Calculated properties

SnBi2Se4 (No. 69)
functional: GGA-PBEsol
volume: 28.3 Å³ per atom

hafnium disilicide (No. 191)
functional: r²SCAN
formation energy: -0.13 eV per atom

ordered In0.125Al0.875N (No. 156), lattice fixed to that of GaAl7N8
functional: GGA-PBE
mean electron effective mass: 0.53 electron masses

Hf2ZrTiN4 (No. 10), (001) in-plane biaxial strain of +2%, no out-of-plane cell relaxation
functional: GGA-PBE
mean distance to the nearest neighbour: 2.264 Å
shortest distance from N to its first shell of neighbours: 2.250 Å
longest distance from N to its first shell of neighbours: 2.306 Å

Zn3SeTe2 (No. 164)
functional: RPBE+SOC
density of states within about 0.2 eV of the Fermi level: 0.369 states/eV per atom

Sc5InN6 (No. 12)
functional: GGA-PBE
hole mass (harmonic mean over directions): 0.511 m_e

HgCdSeTe (R3m)
functional: GGA-PBE
bulk modulus: 38 GPa

iron monoantimonide (No. 63), biaxial ε∥ = -1.6%, (001) plane
functional: SevenNet-l3i5 (machine-learned potential)
volume: 17.1 Å³ per atom

chalcopyrite In0.5Ga0.5P, biaxial ε∥ = +3%, (001) plane
functional: HSE06@PBE
calculated smallest direct gap: 1.518 eV
expt.: unstrained In0.5Ga0.5P (alloy, F-43m): band gap 1.9 eV (298 K, direct, random alloy (disordered Ga/In))

PdPtSbBi (P3m1)
functional: MS2
density of states within about 0.2 eV of the Fermi level: 0.549 states/eV per atom
mean Fermi velocity: 7.013 10⁵ m/s

ordered Si0.5Ge0.5 (No. 6), (001) in-plane biaxial strain of +2%, no out-of-plane cell relaxation
functional: PET-OMAD-S (machine-learned potential)
energy relative to the unstrained cell: 9.596 meV/atom
mean in-plane stress, positive in tension: 3.477 GPa

ilmenite sodium antimonate
functional: GGA-PBE
remark: doubtful
hole mass (harmonic mean over directions): 4.950 m_e

Nb2CSi (Pmmn)
functional: GGA-PBE
density of states within about 0.2 eV of the Fermi level: 0.589 states/eV per atom

ordered Zr0.75Hf0.25O2 (No. 115), biaxial ε∥ = +2.25%, (001) plane
functional: MACE-MPA-0 (machine-learned potential)
lowest optical phonon at the zone centre (negative if imaginary): -76.22 cm⁻¹

LiCdCoF6 (P-31c), spins ferromagnetic
functional: GGA-PBEsol
net magnetic moment: 0.44 μB per atom

NbVN2 (No. 25), biaxial ε∥ = -0.8%, (001) plane
functional: WC
density of states within about 0.2 eV of the Fermi level: 0.142 states/eV per atom

orthorhombic iron diselenide, uniaxial [010] strain of +2.4%, laterally clamped
functional: HSE06
remark: doubtful
calculated smallest direct gap: 2.056 eV

magnesium germanium arsenide (No. 33)
functional: r²SCAN
density: 4.141 g/cm³
mean distance to the nearest neighbour: 2.469 Å
lattice constant a: 7.017 Å
lattice constant b: 8.380 Å
lattice constant c: 6.732 Å
mean distance from the As site to its 4 nearest neighbours: 2.528 Å

FeRu (No. 129)
functional: MACE-MPA-0 (machine-learned potential)
volume: 12.8 Å³ per atom

Au4CuAgSn6 (No. 156), under uniaxial strain of +0.5% in the [0001] direction
functional: PET-MAD-S 1.6 (machine-learned potential)
volume: 22.3 Å³ per atom

Sr2V3Ag2O10 (Fmm2)
functional: PBE+U
volume: 13.1 Å³ per atom

CaCu5-type SrCu5, biaxial ε∥ = +4.5%, (0001) plane
functional: GGA-PBEsol
density of states within about 0.2 eV of the Fermi level: 0.422 states/eV per atom

SnSi2GeO8 (No. 5)
functional: GGA-PBEsol
volume: 15.3 Å³ per atom

WMoS4, sheet
functional: GGA-PBE
lattice constant a: 3.190 Å
lattice constant b: 5.528 Å
mean distance to the nearest neighbour: 2.416 Å
height between the outermost atoms: 3.133 Å
shortest distance from S to its first shell of neighbours: 2.413 Å
longest distance from S to its first shell of neighbours: 2.423 Å